Calculated properties

crystal, space group, system, theory, remark, ΔEf [eV/atom]
Cr2VNb2N5, P-1, P-1 order, HSE06, doubtful: it includes the strain energy of another functional's geometry, -1.0
InBi, Fm-3m, -, RPA@r2SCAN, -, 0.0
Hf2NbVN4, P-1, P-1 order with 60% unlike pairs, HSE06, doubtful: it includes the strain energy of another functional's geometry, -1.5
Ti2Sn2S5Se3, P3m1, -, rev-vdW-DF2, -, -0.9